Calculated properties

- barium aluminum niobate (#225): r2SCAN+D3(BJ)-ATM lowest optical phonon at the zone centre (negative if imaginary) 141.0 cm⁻¹, mean electronic relative permittivity 4.533, long-wavelength refractive index (mean over directions) 2.129, birefringence (extraordinary less ordinary index) 0.000
- MgZnGe2As4 (I-4): DFT (PBEsol) lowest optical phonon at the zone centre (negative if imaginary) 61.09 cm⁻¹
- Zr<sub>2</sub>AuCu (#25): PET-OMat-S (machine-learned potential) lowest optical phonon at the zone centre (negative if imaginary) 76.41 cm⁻¹
- ScPt<sub>2</sub>Zn (#139): DFT (r2SCAN) lowest optical phonon at the zone centre (negative if imaginary) 99.64 cm⁻¹
- BeZn<sub>3</sub>S<sub>4</sub> (#215): DFT (PBEsol) lowest optical phonon at the zone centre (negative if imaginary) 97.05 cm⁻¹, mean electronic relative permittivity 5.888, long-wavelength refractive index (mean over directions) 2.426, birefringence (extraordinary less ordinary index) 0.000
- KCd<sub>2</sub>InSe<sub>4</sub> (#121), +3% biaxial strain in (001), no Poisson relaxation: DFT (PBEsol) (remark: doubtful: it relaxed to a cell whose proportions differ from the given one's by over 8%) lowest optical phonon at the zone centre (negative if imaginary) 42.79 cm⁻¹
- PtPb<sub>2</sub> (#225): DFT (r2SCAN) lowest optical phonon at the zone centre (negative if imaginary) 91.67 cm⁻¹
- Hf<sub>2</sub>CrIn (#123), +1.6% [100] uniaxial strain: DFT (r2SCAN) lowest optical phonon at the zone centre (negative if imaginary) 82.92 cm⁻¹
- orthorhombic silicon(IV) sulfide: optPBE-vdW lowest optical phonon at the zone centre (negative if imaginary) 78.47 cm⁻¹
- In2Ga3As4Bi (I-4m2): DFT (r2SCAN) (remark: metallic, and in good metals electrons carry most of the heat; the lattice part leaves out scattering by electrons, so may be too high) lowest optical phonon at the zone centre (negative if imaginary) 20.47 cm⁻¹, mean lattice thermal conductivity at 300 K 4.469 W/(m K), lattice thermal conductivity across the c axis at 300 K 5.826 W/(m K), mean lattice thermal conductivity at 300 K with a single isotope of each element 4.518 W/(m K)
- Ti2ZnSn (I-4m2): DFT (PBEsol) lowest optical phonon at the zone centre (negative if imaginary) 112.1 cm⁻¹
- HfZrSi (#129), with the lattice vectors of HfTiSi: HISS lowest optical phonon at the zone centre (negative if imaginary) 115.3 cm⁻¹